PBEsol predicts that polar orthorhombic (Pca21) ZrO2 with Ti on 12.5% of the cation sites ((111) film at +2% biaxial strain, one quasi-random Zr28Ti4O64 cell, uniform polarization reversal with oxygen crossing the cation planes, through Pbcm) (remark: the same calculation in r2SCAN+rVV10 missed its lab check; the polar phase is strongly distorted; real films switch at far lower fields) has an intrinsic coercive field from the path's steepest slope (forward) of 11.9 MV/cm and an intrinsic coercive field from the path's steepest slope (backward) of 12.9 MV/cm.